- free pair of neutral tin and hafnium atoms, lowest electronic state found, unrestricted calculation: scalar-relativistic r2SCAN difference between the numbers of majority- and minority-spin electrons at 0.4 Å 0.00, difference between the numbers of majority- and minority-spin electrons at 0.45 Å 0.00, difference between the numbers of majority- and minority-spin electrons at 0.5 Å 2, difference between the numbers of majority- and minority-spin electrons at 0.6 Å 2, difference between the numbers of majority- and minority-spin electrons at 0.7 Å 2, difference between the numbers of majority- and minority-spin electrons at 0.8 Å 2
- an isolated pair of neutral Br and Pt atoms, lowest electronic state found, spin-unrestricted: scalar-relativistic r2SCAN difference between the numbers of majority- and minority-spin electrons at 1.4 Å 1, difference between the numbers of majority- and minority-spin electrons at 1.5 Å 1, difference between the numbers of majority- and minority-spin electrons at 1.6 Å 1, difference between the numbers of majority- and minority-spin electrons at 1.8 Å 1, difference between the numbers of majority- and minority-spin electrons at 2 Å 1, difference between the numbers of majority- and minority-spin electrons at 2.2 Å 1
- free pair of neutral zirconium and tantalum atoms, lowest electronic state found, unrestricted calculation: scalar-relativistic r2SCAN difference between the numbers of majority- and minority-spin electrons at 1.4 Å 1, difference between the numbers of majority- and minority-spin electrons at 1.5 Å 1, difference between the numbers of majority- and minority-spin electrons at 1.6 Å 1
- an isolated pair of neutral K and Ge atoms, lowest electronic state found, spin-unrestricted: scalar-relativistic ωB97M-V (remark: unlike r2SCAN's) difference between the numbers of majority- and minority-spin electrons at 0.3 Å 1, difference between the numbers of majority- and minority-spin electrons at 0.5 Å 1
- free pair of neutral cobalt and hafnium atoms, lowest electronic state found, unrestricted calculation: scalar-relativistic r2SCAN difference between the numbers of majority- and minority-spin electrons at 0.7 Å 3, difference between the numbers of majority- and minority-spin electrons at 0.9 Å 1, difference between the numbers of majority- and minority-spin electrons at 1 Å 1, difference between the numbers of majority- and minority-spin electrons at 1.1 Å 1, difference between the numbers of majority- and minority-spin electrons at 1.2 Å 1, difference between the numbers of majority- and minority-spin electrons at 1.3 Å 1
- an isolated pair of neutral S and Bi atoms, lowest electronic state found, spin-unrestricted: scalar-relativistic r2SCAN difference between the numbers of majority- and minority-spin electrons at 1.3 Å 1, difference between the numbers of majority- and minority-spin electrons at 1.4 Å 1, difference between the numbers of majority- and minority-spin electrons at 1.5 Å 1, difference between the numbers of majority- and minority-spin electrons at 1.6 Å 1, difference between the numbers of majority- and minority-spin electrons at 1.8 Å 1, difference between the numbers of majority- and minority-spin electrons at 2 Å 1
- free pair of neutral silicon and antimony atoms, lowest electronic state found, unrestricted calculation: scalar-relativistic r2SCAN difference between the numbers of majority- and minority-spin electrons at 1.3 Å 1, difference between the numbers of majority- and minority-spin electrons at 1.4 Å 1, difference between the numbers of majority- and minority-spin electrons at 1.5 Å 1, difference between the numbers of majority- and minority-spin electrons at 1.6 Å 1, difference between the numbers of majority- and minority-spin electrons at 1.8 Å 1, difference between the numbers of majority- and minority-spin electrons at 2 Å 1
- free pair of neutral silicon and argon atoms, lowest electronic state found, unrestricted calculation: scalar-relativistic r2SCAN difference between the numbers of majority- and minority-spin electrons at 2.6 Å 2, difference between the numbers of majority- and minority-spin electrons at 2.8 Å 2
- an isolated pair of neutral Na and Re atoms, lowest electronic state found, spin-unrestricted: scalar-relativistic MP2 (remark: unlike r2SCAN's) difference between the numbers of majority- and minority-spin electrons at 2.6 Å 6
- free pair of neutral chromium and zinc atoms, lowest electronic state found, unrestricted calculation: scalar-relativistic r2SCAN (remark: spin-contaminated, so the true ground state's may differ) difference between the numbers of majority- and minority-spin electrons at 0.5 Å 2, difference between the numbers of majority- and minority-spin electrons at 1.2 Å 2, difference between the numbers of majority- and minority-spin electrons at 1.3 Å 4
- free pair of neutral lithium and tungsten atoms, lowest electronic state found, unrestricted calculation: scalar-relativistic Hartree-Fock (remark: unlike r2SCAN's) difference between the numbers of majority- and minority-spin electrons at 0.4 Å 3, difference between the numbers of majority- and minority-spin electrons at 1.4 Å 5, difference between the numbers of majority- and minority-spin electrons at 1.5 Å 5
- free pair of neutral hydrogen and tellurium atoms, lowest electronic state found, unrestricted calculation: scalar-relativistic r2SCAN difference between the numbers of majority- and minority-spin electrons at 1.2 Å 1, difference between the numbers of majority- and minority-spin electrons at 1.3 Å 1, difference between the numbers of majority- and minority-spin electrons at 1.4 Å 1
- free pair of neutral cadmium and cesium atoms, lowest electronic state found, unrestricted calculation: scalar-relativistic r2SCAN difference between the numbers of majority- and minority-spin electrons at 0.9 Å 1, difference between the numbers of majority- and minority-spin electrons at 1 Å 1, difference between the numbers of majority- and minority-spin electrons at 1.1 Å 1, difference between the numbers of majority- and minority-spin electrons at 1.2 Å 1, difference between the numbers of majority- and minority-spin electrons at 1.3 Å 1, difference between the numbers of majority- and minority-spin electrons at 1.4 Å 1
- free pair of neutral carbon and germanium atoms, lowest electronic state found, unrestricted calculation: scalar-relativistic Hartree-Fock (remark: unlike r2SCAN's) difference between the numbers of majority- and minority-spin electrons at 1.4 Å 2
- an isolated pair of neutral Sr and Te atoms, lowest electronic state found, spin-unrestricted: scalar-relativistic r2SCAN difference between the numbers of majority- and minority-spin electrons at 0.8 Å 2, difference between the numbers of majority- and minority-spin electrons at 0.9 Å 2, difference between the numbers of majority- and minority-spin electrons at 1 Å 2, difference between the numbers of majority- and minority-spin electrons at 1.1 Å 2, difference between the numbers of majority- and minority-spin electrons at 1.2 Å 2, difference between the numbers of majority- and minority-spin electrons at 1.3 Å 2
- free pair of neutral manganese and technetium atoms, lowest electronic state found, unrestricted calculation: scalar-relativistic r2SCAN difference between the numbers of majority- and minority-spin electrons at 0.6 Å 4, difference between the numbers of majority- and minority-spin electrons at 0.7 Å 2, difference between the numbers of majority- and minority-spin electrons at 0.8 Å 2, difference between the numbers of majority- and minority-spin electrons at 0.9 Å 2, difference between the numbers of majority- and minority-spin electrons at 1 Å 2, difference between the numbers of majority- and minority-spin electrons at 1.1 Å 2